Relaxed structures from a DFT study of the gas-phase protolysis WH2Cp2 + CH3CH(CH3)OH → WH(CH3CH(CH3)O)Cp2 + H2

They can include metastable forms and fragments. Learned potentials proposed many of the starting structures.

A free molecule (13 C, 18 H, 1 O and 1 W atoms, singlet), relaxed in ωB97X-D3(BJ):
33
pbc="F F F"
W -0.582 -0.056 0.636
C 1.534 -0.249 -3.102
H 0.72 -0.903 -3.452
H 2.489 -0.643 -3.488
H 1.367 0.752 -3.531
C 1.536 -0.166 -1.574
H 1.71 -1.189 -1.176
C 2.676 0.722 -1.075
H 2.684 0.759 0.025
H 2.554 1.748 -1.46
H 3.656 0.344 -1.411
O 0.279 0.312 -1.165
C 0.569 1.579 1.856
H 1.627 1.504 2.095
C 0.022 2.241 0.739
H 0.599 2.673 -0.074
C -1.389 2.092 0.741
H -2.082 2.529 0.025
C -1.719 1.353 1.939
H -2.726 1.165 2.301
C -0.506 1.011 2.622
H -0.411 0.517 3.586
C -2.421 -1.237 1.076
H -3.252 -0.871 1.673
C -1.292 -1.968 1.575
H -1.097 -2.256 2.605
C -0.532 -2.381 0.425
H 0.391 -2.957 0.446
C -1.187 -1.916 -0.734
H -0.793 -1.993 -1.745
C -2.335 -1.176 -0.367
H -3.049 -0.719 -1.048
H 0.96 -0.622 1.037

The reactants' complex (13 C, 20 H, 1 O and 1 W atoms, singlet), relaxed in ωB97X-D3(BJ):
35
pbc="F F F"
W 1.167 0.168 0.82
C 3.335 0.293 0.156
H 4.178 0.427 0.83
C 2.661 1.328 -0.559
H 2.851 2.395 -0.46
C 1.676 0.741 -1.388
H 0.986 1.282 -2.031
C 1.708 -0.677 -1.217
H 1.103 -1.399 -1.763
C 2.754 -0.953 -0.269
H 3.086 -1.943 0.035
C 1.46 -0.469 2.978
H 2.37 -0.303 3.552
C 0.301 0.364 2.985
H 0.208 1.317 3.501
C -0.694 -0.235 2.177
H -1.677 0.181 1.969
C -0.186 -1.459 1.644
H -0.742 -2.165 1.029
C 1.148 -1.611 2.159
H 1.793 -2.473 2.002
H 1.286 1.783 1.338
H -0.199 0.913 0.116
C -2.067 0.789 -2.72
H -2.883 1.372 -3.177
H -1.433 1.485 -2.145
H -1.461 0.346 -3.526
C -2.615 -0.305 -1.805
H -3.267 -0.969 -2.398
C -3.427 0.274 -0.648
H -3.783 -0.533 0.012
H -4.301 0.834 -1.017
H -2.807 0.966 -0.054
O -1.572 -1.151 -1.331
H -0.959 -0.614 -0.794
